First-principles data

DFT (r2SCAN) predicts that VMnIr6 (P4/mmm) has a Vzz at the V nucleus of -0.57 ×10²¹ V/m², a (Vxx − Vyy)/Vzz at the V site of 0.00, an absolute value of eQV_zz/h at the vanadium nucleus of 0.715 MHz, a highest zero-field quadrupole resonance frequency of the V nuclei of 0.153 MHz, a Vzz at the Mn nucleus of -0.92 ×10²¹ V/m² and a (Vxx − Vyy)/Vzz at the Mn site of 0.00.
DFT (r2SCAN) gives Na3OBr (Pm-3m) a Vzz at the Na nucleus of -4.48 ×10²¹ V/m², a (Vxx − Vyy)/Vzz at the Na site of 0.00, an absolute value of eQV_zz/h at the sodium nucleus of 11.3 MHz, a highest zero-field quadrupole resonance frequency of the Na nuclei of 5.63 MHz, a Vzz at the O nucleus of 0.00 ×10²¹ V/m² and a Vzz at the Br nucleus of 0.00 ×10²¹ V/m².
DFT (r2SCAN) predicts that orthorhombic V2Ir3Pt intermetallic (Cmmm) has a Vzz at the V nucleus of 0.45 ×10²¹ V/m², a (Vxx − Vyy)/Vzz at the V site of 0.67, an absolute value of eQV_zz/h at the vanadium nucleus of 0.561 MHz and a highest zero-field quadrupole resonance frequency of the V nuclei of 0.115 MHz.
r²SCAN+U+rVV10 predicts that NaTi2Cl7 (P21/m) has a Vzz at the Na nucleus of -0.27 ×10²¹ V/m², a (Vxx − Vyy)/Vzz at the Na site of 0.72, an absolute value of eQV_zz/h at the sodium nucleus of 0.672 MHz, a highest zero-field quadrupole resonance frequency of the Na nuclei of 0.364 MHz, a Vzz at the Ti nucleus of 5.90 ×10²¹ V/m² and a (Vxx − Vyy)/Vzz at the Ti site of 0.04.
DFT (r2SCAN) gives orthorhombic Ru3PdAl4 intermetallic (Pmmm) a Vzz at the Pd nucleus of 6.95 ×10²¹ V/m², a (Vxx − Vyy)/Vzz at the Pd site of 0.28, an absolute value of eQV_zz/h at the palladium nucleus of 111 MHz and a highest zero-field quadrupole resonance frequency of the Pd nuclei of 32.8 MHz.
DFT (r2SCAN) gives Y2FeRu5B2 (P4/mbm) a Vzz at the Y nucleus of 11.4 ×10²¹ V/m², a (Vxx − Vyy)/Vzz at the Y site of 0.46, a Vzz at the Fe nucleus of -1.48 ×10²¹ V/m², a (Vxx − Vyy)/Vzz at the Fe site of 0.00, a Vzz at the B nucleus of 0.11 ×10²¹ V/m² and a (Vxx − Vyy)/Vzz at the B site of 0.32.
r²SCAN+rVV10 gives orthorhombic thallium gadolinium zinc selenide (TlGdZnSe3) (Cmcm) a Vzz at the Tl nucleus of 2.79 ×10²¹ V/m², a (Vxx − Vyy)/Vzz at the Tl site of 0.94, a Vzz at the Gd nucleus of 5.73 ×10²¹ V/m², a (Vxx − Vyy)/Vzz at the Gd site of 0.15, an absolute value of eQV_zz/h at the gadolinium nucleus of 176 MHz and a highest zero-field quadrupole resonance frequency of the Gd nuclei of 88.3 MHz.
DFT (r2SCAN) gives trigonal lanthanum gallium aluminum oxide (La3Ga2AlO9) (P-3m1) a Vzz at the Ga nucleus of -0.095 ×10²¹ V/m², a (Vxx − Vyy)/Vzz at the Ga site of 0.00, an absolute value of eQV_zz/h at the gallium nucleus of 0.392 MHz, a highest zero-field quadrupole resonance frequency of the Ga nuclei of 0.196 MHz, a Vzz at the Al nucleus of 0.061 ×10²¹ V/m² and a (Vxx − Vyy)/Vzz at the Al site of 0.00.
DFT (r2SCAN) predicts that orthorhombic LaPdAg2 intermetallic (Cmcm) has a Vzz at the La nucleus of 5.92 ×10²¹ V/m², a (Vxx − Vyy)/Vzz at the La site of 0.08, an absolute value of eQV_zz/h at the lanthanum nucleus of 29.5 MHz, a highest zero-field quadrupole resonance frequency of the La nuclei of 6.32 MHz, a Vzz at the Pd nucleus of 13.6 ×10²¹ V/m² and a (Vxx − Vyy)/Vzz at the Pd site of 0.37.
DFT (r2SCAN) predicts that cubic scandium magnesium carbide (Sc6Mg2C) (Fm-3m) has a Vzz at the Sc nucleus of -4.42 ×10²¹ V/m², a (Vxx − Vyy)/Vzz at the Sc site of 0.00, an absolute value of eQV_zz/h at the scandium nucleus of 23.5 MHz, a highest zero-field quadrupole resonance frequency of the Sc nuclei of 5.04 MHz, a Vzz at the Mg nucleus of 0.00 ×10²¹ V/m² and a Vzz at the C nucleus of 0.00 ×10²¹ V/m².
DFT (r2SCAN) predicts that rhombohedral rubidium hexafluorobromate (R-3m) has a Vzz at the Rb nucleus of 1.06 ×10²¹ V/m², a (Vxx − Vyy)/Vzz at the Rb site of 0.00, an absolute value of eQV_zz/h at the rubidium nucleus of 3.42 MHz, a highest zero-field quadrupole resonance frequency of the Rb nuclei of 1.71 MHz, a Vzz at the Br nucleus of 1.01 ×10²¹ V/m² and a (Vxx − Vyy)/Vzz at the Br site of 0.00.
DFT (r2SCAN) gives orthorhombic V3Cr2Ru3 intermetallic (Immm) a Vzz at the Cr nucleus of 0.92 ×10²¹ V/m², a (Vxx − Vyy)/Vzz at the Cr site of 0.07, an absolute value of eQV_zz/h at the chromium nucleus of 3.34 MHz and a highest zero-field quadrupole resonance frequency of the Cr nuclei of 1.67 MHz.
DFT (r2SCAN) gives monoclinic La2ScGa intermetallic (P21/m) a Vzz at the Sc nucleus of -2.12 ×10²¹ V/m², a (Vxx − Vyy)/Vzz at the Sc site of 0.34, an absolute value of eQV_zz/h at the scandium nucleus of 11.3 MHz, a highest zero-field quadrupole resonance frequency of the Sc nuclei of 2.38 MHz, a Vzz at the Ga nucleus of 1.66 ×10²¹ V/m² and a (Vxx − Vyy)/Vzz at the Ga site of 0.24.
DFT (r2SCAN) gives dzharkenite (iron diselenide) a Vzz at the Fe nucleus of -4.12 ×10²¹ V/m², a (Vxx − Vyy)/Vzz at the Fe site of 0.00, a Vzz at the Se nucleus of 31.5 ×10²¹ V/m² and a (Vxx − Vyy)/Vzz at the Se site of 0.00.
DFT (r2SCAN) gives orthorhombic calcium indium hydride (Ca3InH2) (Cmcm) a Vzz at the In nucleus of -5.11 ×10²¹ V/m², a (Vxx − Vyy)/Vzz at the In site of 0.29, an absolute value of eQV_zz/h at the indium nucleus of 95.3 MHz, a highest zero-field quadrupole resonance frequency of the In nuclei of 15.8 MHz, a Vzz at the H nucleus of -0.05 ×10²¹ V/m² and a (Vxx − Vyy)/Vzz at the H site of 0.59.
DFT (r2SCAN) predicts that monoclinic cesium potassium fluoride (Cs5KF6) (C2/m) has a Vzz at the K nucleus of -0.18 ×10²¹ V/m², a (Vxx − Vyy)/Vzz at the K site of 0.76, an absolute value of eQV_zz/h at the potassium nucleus of 0.262 MHz and a highest zero-field quadrupole resonance frequency of the K nuclei of 0.143 MHz.